Calculated properties

Calculations on GaMn (No. 123) (using the NiMn cell parameters) with r²SCAN+rVV10 yield a near-Fermi-level density of states (DOS, window half-width ≈ 0.4 eV) of 1.118 states/eV per atom and a max. atomic spin moment m_s of 2.497 Bohr magnetons.